Computed values

| Crystal | Space group | Case | Method | Remark | Ionization potential [eV] | experimental value |
|---|---|---|---|---|---|---|
| K3P | P63/mmc | (0001) surface, 10.1 Å film | DFT (PBE) | - | 2.10 | - |
| As2Te3 | C2/m, No. 12 | two-dimensional (2D) nanosheet, 1 monolayer | PBE+D3(BJ) | - | 4.71 | - |
| 3C-SiC | F-43m | (110) surface, 20.1 Å film, hydrogen-capped | HSE06@PBE | - | 5.64 | - |
| W2Te3S | - | two-dimensional (2D) nanosheet | HSE06 hybrid DFT | - | 5.11 | - |
| PbCdTe2 | R-3m, No. 166 | (11-20) surface, 8.8 Å thick film | DFT-LDA | - | 4.91 | - |
| CrSBr | - | sheet | rev-vdW-DF2 | - | 5.90 | - |
| AgCuBr2 | P3m1, No. 156 | (11-20) surface, 6.3 Å thick film | DFT-LDA | - | 5.65 | - |
| CdPSe3 | R-3, No. 148 | two-dimensional (2D) nanosheet, 2-layer | DFT-LDA | - | 5.85 | - |
| InGaN2 | - | (010) slab, thickness ≈ 12 Å, indices referred to the ordered cell | WC | - | 5.17 | - |
| rh-In2O3 | - | (0001) surface, 4.9 Å thick film | DFT (PBE) | - | 5.62 | In2O3 (Ia-3): ionisation energy = 8.15 eV |
| CuSi2N3 | Cmc21, No. 36 | (110) surface, 9.5 Å thick film | HSE06 hybrid DFT | - | 5.50 | - |
| BeZnO2 | I-42d, No. 122 | (110) surface, 7.6 Å thick film | HSE06@PBE | - | 7.68 | - |
| gamma-InSe | R3m, No. 160 | two-dimensional (2D) nanosheet, 3-layer | r2SCAN meta-GGA | - | 5.76 | - |
| GeSb2Te4 | R3m | sheet, 1 layer | rev-vdW-DF2 | doubtful | 5.31 | - |
| Pb5SnSe6 | C2/m | (010) surface, 12.9 Å film | DFT (PBEsol) | - | 4.37 | - |
| Be2PI | R3m, No. 160 | two-dimensional (2D) nanosheet, 3-layer | PBE+D3(BJ) | doubtful | 5.23 | - |
| SnPbSTe | R3m, No. 160 | (11-20) surface, 8.8 Å thick film | DFT (PBE) | - | 4.56 | - |
| MgSnN2 | R3m, No. 160 | (11-20) surface, 5.1 Å thick film | r2SCAN+rVV10 | - | 5.14 | - |
| wurtzite AlP | - | (11-20) surface, 5.8 Å thick film | DFT (PBEsol) | - | 5.79 | - |
| HfSSe | - | Se_S⁰ in a sheet, 36 atoms per supercell | AM05 | - | 5.76 | - |
| Pb3SnO4 | Pm, No. 6 | two-dimensional (2D) nanosheet, 1 monolayer | DFT-LDA | doubtful | 5.26 | - |
| AlGaN2 | P3m1, No. 156 | (11-20) surface, 7.9 Å thick film | DFT (PBE) | - | 5.68 | - |
| Cu2InAlO4 | P-3m1, No. 164 | (11-20) surface, 7.7 Å thick film | PBEsol+U | - | 4.81 | - |
| MgSiN2 | R3m, No. 160 | (11-20) surface, 9.3 Å thick film | PBE+D3(BJ) | - | 4.76 | - |
| In2SeS | R3m, No. 160 | two-dimensional (2D) nanosheet, 1 monolayer | HSE06 hybrid DFT | doubtful | 6.75 | - |
| AlTaO4 | C2/m, No. 12 | (100) surface, 11.6 Å thick film | DFT-LDA | - | 8.02 | - |
| Ga3AlP2As2 | R3m | (11-20) surface, 9.8 Å film | HSE06+D3(BJ) | - | 5.66 | - |
| Bi3Sb2AsSe3Te6 | - | sheet | revTPSS | doubtful | 5.56 | - |
| GeS2 | P42/nmc, No. 137 | two-dimensional (2D) nanosheet, 1 monolayer | PBE+D3(BJ) | - | 5.62 | - |
| WSSe | R3m, No. 160 | two-dimensional (2D) nanosheet, 3-layer | DFT-LDA | doubtful | 5.84 | - |
| SnSiO4 | Cmmm | (010) surface, 9.7 Å film | DFT (PBEsol) | - | 7.02 | - |
| ScAsSeTe2 | - | two-dimensional (2D) nanosheet | WC | doubtful | 5.70 | - |